Computed values

CdZn4S4Se [Cm], neutral sulfur vacancy (V_S) (site 1 of 4), 30-atom cell, from the pure elements
functional: PET-OMat-S (machine-learned potential)
defect formation enthalpy ΔH_f: 3.6 eV

magnesite (MgCO3) [R-3c], neutral carbon vacancy (V_C), 40-atom cell, from the pure elements
functional: PET-OMat-S (machine-learned potential)
defect formation enthalpy ΔH_f: 9.7 eV

BaSb2O6 [P-31m], neutral antimony vacancy (V_Sb), 27-atom cell, from the pure elements
functional: DFT-PBEsol
defect formation enthalpy ΔH_f: 13.5 eV

CaSc2CO2 [I4/mmm], neutral O vacancy, 30-atom cell, from the pure elements
functional: SevenNet-l3i5 (machine-learned potential)
defect formation enthalpy ΔH_f: 6.7 eV